Calculated properties

Mg2Pb2SSe3 (space group P3m1) | LDA | harmonic mean of the directional hole effective masses: 0.874 m_e
PtS2Cl6 (space group P-1), at 1 GPa | r²SCAN+D3(BJ) (remark: doubtful) | harmonic mean of the directional hole effective masses: 2.341 m_e
WSSe (space group P3m1), +1.5% biaxial strain parallel to (0001) | rev-vdW-DF2 | harmonic mean of the directional hole effective masses: 0.845 m_e | strain energy: 6.503 meV atom⁻¹ | avg. in-plane stress (+ = tension): 3.625 GPa
Rb2Sb2SSe3 (space group P1) | GGA-PBEsol | harmonic mean of the directional hole effective masses: 2.218 m_e | Hill-averaged shear modulus G_H: 6.33 GPa | VRH-averaged elastic modulus E: 16.50 GPa | Voigt-Reuss-Hill Poisson ratio ν_VRH: 0.303 | polycrystalline P-wave velocity: 2.341 km s⁻¹
CdTiN2 (space group P3m1), in the ZnTiN2 lattice | GGA-PBEsol | harmonic mean of the directional hole effective masses: 0.411 m_e
4H-ZnS (space group P63mc), +5.4% shear strain between [0001] and [1-100] | vdW-DF2 | harmonic mean of the directional hole effective masses: 0.385 m_e | strain energy: 5.056 meV atom⁻¹ | shear stress σ_s: 1.378 GPa; vs observed: unstrained ZnS (phase not stated): hole mass = 0.59 m_e
SrO6Br2 (space group C2/c) | TPSS | harmonic mean of the directional hole effective masses: 2.356 m_e
SrPtO3 (space group P6322) | r²SCAN | harmonic mean of the directional hole effective masses: 2.214 m_e